Simulation summary

Crystal, Case, Method, Remark, Unrelaxed removal energy of neutral O (all atoms fixed) [eV]
α-cristobalite SiO2(101) with 4.9 single silanols per nm², "recoil ejection of O from the surface, 1.63 nm² slab at 0 K, O launched along the outward normal from 1.50 Å below the top atom, 2 bonds to substrate Si", RPBE on r2SCAN geometries, not checked against measurements, 8.81